Calculated properties

r2SCAN on HSE06 geometries predicts that Mg on the Al site (Mg_{Al}) in theta-aluminium oxide (space group C2/m) (charge +1, spin 1, on the Al site with 6 O at a mean 1.93 Å, about Cs symmetry, nucleus: O with 2 Al at 1.73 Å and 1 Mg at 1.94 Å, 2.82 Å from the atom with the most spin) has a quadrupolar coupling constant χ of oxygen-17 of 2.41 MHz and a spin-up minus spin-down electron count in the atom's Voronoi cell of 0.077 electrons.